DFT results

With TPSS, we obtain for a sheet of 3R-MoSe2 in R3m (3 layers) (remark: doubtful) an ionization potential of 5.03 eV.

Calculations on the (010) surface of monoclinic HfO2 in P21/c (10.3 Å film) with GGA-PBEsol yield a mean distance to the nearest neighbour of 2.014 Å, a distance between the film's outermost nuclei of 9.299 Å and a shortest distance between two atoms of 1.898 Å.

Calculations on a (001)-oriented rock-salt ScN surface in #225 (4.5 Å film) with revPBE yield an ionization potential of 3.21 eV.

Calculations on a nanosheet of aluminum chloride AlCl3 in #12 (1 layer) with HSE06@PBE yield a calculated band gap of 7.11 eV.

With HSE06@PBE, we obtain for a (001) slab of stishovite (SiO2) in #136 (6.7 Å film) an ionization potential of 8.26 eV. In the lab, SiO2 (amorphous) shows an ionisation energy of 9.4 eV.

Calculations on intermetallic NiPtMn2 in #139 with GGA-PBE (remark: not the ground state; doubtful) yield a formation energy of -0.20 eV/atom.

Calculations on a (11-20)-oriented In2AlNSb2 surface in #156 (6.2 Å film) with optB88-vdW (remark: doubtful: it includes the strain energy of another functional's geometry) yield a surface energy of 0.38 J/m2.

With rev-vdW-DF2, we obtain for a (100) slab of tantalum selenide Ta2Se in #129 (6.7 Å film) a density of states within about 0.2 eV of the Fermi level of 0.931 states/eV per atom.

Calculations on a nanosheet of Si3H (with F for the outermost H) with GGA-PBEsol yield a mean distance to the nearest neighbour of 1.987 Å, a height between the outermost atoms of 10.26 Å and a distance from a replaced site to the nearest atom of the rest of the film of 1.627 Å.

With GGA-PBE, we obtain for TaW2N3 in P-6m2 a lattice constant a of 2.901 Å and a lattice constant c of 8.675 Å.

Calculations on Cl substituting for Se in ZrSSe in P-6m2 (1 in 8) with PBE+D3(BJ) yield a substitution energy of -1.11 eV.

Calculations on a neutral Si vacancy (site 5 of 6) in GeC3Si6 in #8 (30-atom cell) with GGA-PBEsol yield a largest shift of a host atom of 0.557 Å.

With GGA-PBE, we obtain for N-site C (site 3 of 16) in Si9Ge3N16 in #1 (1 in 16) a net spin moment of the cell of 1 μB and a largest spin moment on one atom of 0.551 μB.

Calculations on a sheet of Ta2Nb2SeS3Te4 with PBE+rVV10L yield a calculated band gap of 0.00 eV.

With PBE+D2, we obtain for a (11-20)-oriented intermetallic RhCo surface in #166 (7.8 Å film) a density of states within about 0.2 eV of the Fermi level of 1.426 states/eV per atom, a spin polarisation near the Fermi level of -24.76 % and a largest spin moment on one atom of 2.008 μB.

With non-SCC DFTB+LJ (tight binding), we obtain for a nanosheet of 3R-MoS2 (2 layers) an electron effective mass of 0.60 m_e.